{"formula": "the reaction Pt(acac)2(g) + 2 SiH3Cl(g) → PtSi(s) + 2 CH3C(O)CHCCH2(g) + SiCl2(g) + 2 H2(g) + 2 H2O(g)", "case": "acac: acetylacetonate", "xc": "r2SCAN+rVV10//rev-vdW-DF2", "remark": "this method missed its lab check, putting depositions too far uphill", "electronic energy change of the reaction, ΔE [eV]": 2.60, "reaction free energy ΔG(T = 200 °C, pi = 1 bar for each gas) [eV]": -0.72, "reaction free energy ΔG(T = 300 °C, pi = 1 bar for each gas) [eV]": -1.37, "reaction free energy ΔG(T = 400 °C, pi = 1 bar for each gas) [eV]": -2.01}
{"formula": "H-covered Si(001)-2×1", "case": "reaction GeCl2(g) + H* → GeHCl2* (insertion in a surface bond) at a surface Ge atom next to Ge, 2.36 nm² cell", "xc": "transition-state theory on HSE06-D3(BJ)//r2SCAN+rVV10", "remark": "not checked against measurements", "base-10 log of the elementary-step rate constant, in s⁻¹, from the adsorbed initial state at 800 °C": 7.1, "base-10 log of the elementary-step rate constant, in s⁻¹, from the adsorbed initial state at 1000 °C": 8.0}
{"formula": "clean Cu(111)", "case": "C atom (bonded to 3 H and In; one of 3 alike) of intact adsorbed InMe3, areal coverage of 1.14 per square nanometer", "xc": "r2SCAN ΔSCF on r2SCAN+rVV10 geometries", "remark": "its lab check passed, but had no case like this; at best metastable, as a reacted form is lower", "binding energy of the C 1s photoemission line (zero at the Fermi level, calibrated using one measured line) [eV]": 282.58}
{"formula": "gaseous AsH2(OtBu)", "case": "name: (tert-butoxy)arsine", "xc": "binary-encounter-Bethe (BEB) theory on Hartree-Fock orbitals with an ωB97M-V threshold", "remark": "not checked against measurements", "total electron ionization cross section at 70 eV [Å²]": 16.0, "total electron ionization cross section at 100 eV [Å²]": 15.6, "total electron ionization cross section at 200 eV [Å²]": 12.4, "total electron ionization cross section at 500 eV [Å²]": 7.27, "total electron ionization cross section at 1000 eV [Å²]": 4.40}
{"formula": "wz-GaN with a cation-site La concentration of 25%", "case": "zero pressure, single Ga36La12N48 SQS realization, uniform (no nucleation or domain walls) switching through the layered hexagonal structure", "xc": "LDA", "remark": "not checked against measurements", "switching barrier Eb [meV per formula unit]": 364.5, "energy difference between the reversed and initial states at fixed dopant positions [meV per formula unit]": 14.7, "spontaneous polarization Ps (half the switched charge along c) [μC/cm²]": 115.7}
{"formula": "cubic InP", "sg": "F-43m, no. 216", "case": "oxygen-for-phosphorus substitution, charge 0, spin 1/2, about Td symmetry, nucleus: In with 1 O at 2.31 Å and 3 P at 2.58 to 2.59 Å, 2.31 Å from the atom with the most spin, mean of 4 alike", "xc": "PBEsol on HSE06 geometries", "remark": "the isotropic part lacks core polarization", "isotropic hyperfine coupling constant a_iso for ¹¹⁵In [MHz]": 684, "axial component of the ¹¹⁵In hyperfine tensor, (A∥ − a_iso)/2 [MHz]": 21.9}
{"formula": "reaction Ir(Cp)* + O* → Ir(cyclo[CCHCHCHCH])* + OH* on Ir(111)", "xc": "harmonic transition-state theory on rev-vdW-DF2", "remark": "this method missed its lab check on barriers", "log10 of the forward rate constant in s⁻¹ at 200 °C, per site at unit coverages": -6.2, "log10 of the forward rate constant in s⁻¹ at 300 °C, per site at unit coverages": -3.0, "log10 of the forward rate constant in s⁻¹ at 400 °C, per site at unit coverages": -0.7, "log10 of the reverse rate constant in s⁻¹ at 300 °C, per site at unit coverages": 5.8}
{"formula": "CaNi2Si", "sg": "P6_3/mmc, no. 194", "case": "DFT-r2SCAN optimised crystal structure", "xc": "LAK + Boltzmann transport with a constant mean free path", "remark": "the same calculation in r2SCAN missed its lab check; so anisotropic that a polycrystal's value can lie far from the mean", "single-band carrier concentration at 295 K from the absolute value of the mean RH [×10²² cm⁻³]": 5.78, "μ_Hall/ℓ (T = 295 K, MFP ℓ in nm) [cm²/(V s)]": 1.06}
{"formula": "low-density a-InGaZnO4 model with ρ = 5.53 g·cm⁻³", "case": "O atom (neighbours In at 2.03 Å (which has 6 O), In at 2.04 Å (5 O), In at 2.19 Å (5 O)), no defects, quench #4, broadening = 1 eV, energy calibrated to expt. ZnO peak", "xc": "r2SCAN with half a core hole", "remark": "not checked against measurements; a learned potential made the glass", "O K-edge XAS peak cross-section (1st of 5 peaks) [Mb]": 0.71, "σ_abs at O K-edge peak 2 of 5 [Mb]": 0.84, "O K-edge XANES intensity at the top of peak 3 of 5 (as a cross section) [Mb]": 0.91, "photoabsorption cross-section σ at O K-edge peak 4 of 5 [Mb]": 0.79, "photoabsorption cross-section σ at O K-edge peak 5 of 5 [Mb]": 0.36}
{"formula": "polar orthorhombic (Pca21) Hf0.5Zr0.5O2 with Gd on 6.25% of the cation sites and compensating vacancies on 1.56% of the O sites", "case": "(111) film at 0% biaxial strain, one quasi-random Hf15Zr15Gd2O63 cell, uniform polarization reversal with the polar and spacer layers swapping roles", "xc": "PBEsol", "remark": "the same calculation in r2SCAN+rVV10 missed its lab check; real films switch at far lower fields", "homogeneous-switching coercive field from the path's steepest slope, forward [MV/cm]": 10.4, "homogeneous-switching coercive field from the path's steepest slope, backward [MV/cm]": 7.2}
{"formula": "clean NiSi(010) slab (Miller indices referred to the Pnma cell with b shortest)", "case": "reacted AlEt3 (split into C4H10Al (on Ni) and C2H5 (on Si)), areal coverage of 0.89 per square nanometer", "xc": "r2SCAN on r2SCAN+rVV10 geometries", "remark": "the thin slab distorts; the surface is metastable, as it has a lower form; other products may be lower", "work function with the adsorbate present [eV]": 4.16}
{"formula": "CH3CCH* → CH2CCH* + H* on the Al-terminated θ-CuAl2(001) surface", "xc": "rev-vdW-DF2", "stretched C-H bond length in the TS geometry (bond breaking) [Å]": 1.70, "rigid-slab imaginary frequency at the first-order saddle point, given as a positive number [1/cm]": 1002, "net adsorbate charge at the transition state from Bader analysis [e]": -2.42, "ΔZPE‡ (forward) [eV]": -0.18}
{"formula": "gaseous Ge(NMe2)2", "case": "name: bis(dimethylamido)germanium", "xc": "ωB97X-D3(BJ)", "Hirshfeld atomic charge of Ge [e]": 0.23, "Hirshfeld charge on each NMe2 ligand [e]": -0.12}
{"formula": "gas-phase reaction [AlFCl2]2 → 2 AlFCl2", "xc": "ωB97M(2)//PBE0-D3(BJ)", "enthalpy of dissociation at 298 K [kJ mol⁻¹]": 185.7}
{"formula": "gaseous In(MeCp)", "case": "name: (methylcyclopentadienyl)indium", "xc": "binary-encounter-Bethe (BEB) theory on Hartree-Fock orbitals with an ωB97M-V threshold", "remark": "not checked against measurements", "total electron ionization cross section at 10 eV [Å²]": 1.22, "total electron ionization cross section at 12 eV [Å²]": 2.60, "total electron ionization cross section at 15 eV [Å²]": 4.47, "total electron ionization cross section at 20 eV [Å²]": 8.07, "total electron ionization cross section at 30 eV [Å²]": 13.1, "total electron ionization cross section at 50 eV [Å²]": 17.3}
{"formula": "amorphous Si3N4 with 4.3 NH2 and 4.3 NH per nm²", "case": "reaction MeSO3H → O3SMe* + H* (by O-H scission, opening one of the surface's Si-N bonds; MeSO3H = methanesulfonic acid), 1.16 nm² cell, gas at 10 Pa", "xc": "transition-state theory on HSE06-D3(BJ)//r2SCAN+rVV10", "remark": "r2SCAN+rVV10 missed its lab check on sticking probabilities; a higher saddle may lie on the way; its edge-sharing tetrahedra may be unusually reactive; one patch of a glass that a learned potential made; the slab has a lower form; with estimated vibrations", "lg(k/s⁻¹) for the reaction starting from the adsorbed state, 250 °C": 11.8}
{"formula": "I_W defect 3.1 Å beneath the Si-terminated surface of tetragonal WSi2(112)", "xc": "rev-vdW-DF2", "remark": "this method missed its lab check on pure metals; metastable, as a structure with a displaced host atom lies over 1 eV lower; reference state: metastable, as a structure with a displaced host atom lies lower", "segregation energy E_seg with respect to the same type of site at a depth of 5.1 Å (negative if this site is favoured) [eV]": -1.22}
{"formula": "amorphous 3:1:1 indium-gallium-zinc oxide", "case": "In atom (neighbours O at 2.04, 2.12, 2.23, 2.25 and 2.46 Å; H at 1.96 Å; nearest metal Ga at 3.00 Å; 1.96 Å from the defect) at interstitial H (charge -1; as H on metal; nearest metals In at 2.0 Å, In at 2.0 Å, In at 2.8 Å, In at 2.9 Å and In at 3.0 Å)", "xc": "r2SCAN ΔSCF", "remark": "not checked against measurements; a learned potential made the glass; usually not the lowest form at this charge; includes a lasting rearrangement of the glass; without the cell's charged background, about 0.2 eV higher per unit of positive charge", "In 3d chemical shift in binding energy, referenced to the average of all In sites in the defect-free film [eV]": -0.26}
{"formula": "the reaction MoO2(CH3)I* + H* → MoO2I* + CH4* on Mo(321)", "xc": "RPBE//rev-vdW-DF2", "remark": "this method puts whole depositions too far uphill", "energy of reaction with all species adsorbed separately [eV]": 0.44}
{"formula": "wurtzite GaN co-doped with Mg (16.7% of cation sites) and Ta (8.33% of cation sites)", "case": "unstressed, disorder represented by a single Ga36Mg8Ta4N48 quasirandom cell", "xc": "PBEsol", "remark": "not checked against measurements", "unit-cell parameter a [Å]": 3.237, "unit-cell parameter c [Å]": 5.215}
{"formula": "diamond cubic Si", "sg": "Fd-3m", "case": "Ge on Si's site next to interstitial H, net spin 1 μB at charge 0 and 0 μB at charge -1, in a metastable form at charge 0", "xc": "DD-r2SCAN", "remark": "one charge is never the lowest (negative U); such values missed their lab check", "Eem for electron capture at q = 0 (vertical, if radiative) [eV]": 0.56, "vertical photoionization energy for electron emission from charge state -1 [eV]": 0.83, "vertical emission energy for radiative hole capture at charge state -1 [eV]": 0.31, "E_abs for hole photoemission to the valence band from q = 0 (vertical) [eV]": 0.59}
{"formula": "amorphous 2:1:2 indium-gallium-zinc oxide", "case": "O atom (bonded to 2 In and 2 Zn; 3.06 Å from the defect) at an O vacancy holding one H (charge -1; as H on metal; the missing O was bonded to 3 In; nearest metals In at 2.1 Å, In at 2.1 Å, In at 2.2 Å, Ga at 3.3 Å and In at 3.3 Å)", "xc": "HSE06 on r2SCAN geometries", "remark": "such values missed their lab check; a learned potential made the glass; metals trap two of the electrons, and in HSE06 such forms are almost never as stable as charge +1", "¹⁷O NMR quadrupolar coupling parameter C_Q [MHz]": -1.92}
{"formula": "4H-SiC", "sg": "P63mc", "case": "W on Si's site, 4H polytype, charge +1, spin 1/2, on the quasi-cubic site of Si, about Cs symmetry, nucleus: Si with 4 C at 1.87 to 1.88 Å, 3.14 Å from the atom with the most spin, mean of 2 alike", "xc": "r2SCAN on HSE06 geometries", "remark": "the isotropic part lacks core polarization", "²⁹Si Fermi contact term [MHz]": -62.0, "anisotropic HF interaction constant b for ²⁹Si (defined by A∥ = a + 2b) [MHz]": -4.03}
{"formula": "amorphous 4:2:3 indium-gallium-zinc oxide", "case": "Zn atom (bonded to 4 O; 3.90 Å from the defect) at an O vacancy (charge 0; the missing O was bonded to 3 In and 1 Zn; nearest metals In at 1.8 Å, Zn at 1.8 Å, In at 2.5 Å, In at 3.1 Å and Zn at 3.6 Å)", "xc": "r2SCAN", "remark": "not checked against measurements; a learned potential made the glass; with the core hole its sign may differ", "initial-state Zn 1s core-level shift (CLS) from the mean Zn binding energy in the defect-free film [eV]": 0.20, "initial-state zinc 1s core-electron binding energy minus that of the same atom without the defect [eV]": 0.08}